First-principles data

Tricarbonyl(trimethylenemethane)ruthenium adsorbed on a full inhibitor layer of benzoic acid (bound by PhCOOH → C7H5O2* + ½ H2; 5.6 per nm²), less one molecule per cell, on bare TiN(100) (1.78 nm² cell) was studied in transition-state theory on optB88-vdW//r2SCAN+rVV10 (remark: not checked against measurements; with estimated vibrations), where its log10 of the rate constant of molecular desorption in s⁻¹ (150 °C) equals 12.7.